DFT results

With hybrid DFT (HSE06), we obtain for ZnPdRhAl (space group F-43m) a lowest optical phonon at the zone centre (negative if imaginary) of 166.0 cm⁻¹.
With HSEsol+SOC, we obtain for Au4ZrHfMg2 (space group P4/mmm) (at the lattice parameters of Mg2HfZrRh4) a density of states within about 0.2 eV of the Fermi level of 0.363 states/eV per atom.
With PET-MAD-S 1.6 (machine-learned potential), we obtain for AlCdCuS3 (space group Cm) a bulk modulus of 72 GPa.
With DFT-LDA, we obtain for K4NaLi3S2Se2 (space group Fmm2) a volume of 22 Å³/atom.
With hybrid DFT (HSE06), we obtain for ScYSi2 (space group Amm2) (at the lattice parameters of YScGe2) (remark: without LO-TO splitting) a highest zone-center phonon frequency of 331 cm-1.
With vdW-DF2, we obtain for half-Heusler CoZrSb a formation energy of -0.6 eV/atom.
Calculations on Be3Cd2Zn2S7 (space group R3m) with DFT (PBEsol) yield a bulk modulus of 76 GPa.
Calculations on NaLiGeF6 (space group P312) with DFT (PBEsol) yield a shear modulus (Hill average) of 18.77 GPa, a Young's modulus (Hill average) of 47.53 GPa, an elastic constant C11 of 72.88 GPa, an elastic constant C12 of 27.63 GPa and an elastic constant C13 of 18.36 GPa.
With DFT (r2SCAN), we obtain for LaRb3Br6 (space group C2/m) (at the lattice parameters of Rb3LaCl6) a lowest optical phonon at the zone centre (negative if imaginary) of -33.51 cm⁻¹, a mean electronic relative permittivity of 2.812 and a long-wavelength refractive index (mean over directions) of 1.677.
Calculations on ZnCd2SeTe2 (space group I-4m2) (at the lattice parameters of Hg2ZnSeTe2) with HISS yield a computed band gap of 1.9 eV.
With optB86b-vdW+SOC, we obtain for NbCoGa2 (space group P4/mmm) a net magnetic moment of 0.1 μB/atom.
With DFT (PBEsol), we obtain for pyrochlore Zr2Lu2O7 (space group Fd-3m) a mean electron effective mass of 0.54 m_e.